Crystal, Case, Theory, Remark, Thermodynamically stable charge state over the entire 1L-WSe2 band gap [e]
O dangling bond (backed by two Hf) with F in place of the O near the interface of amorphous HfO2 on monolayer WSe2, 1.1 Å into the a-HfO2 from interface 1, HISS, one site in one model; shallow levels aren't counted, 0.00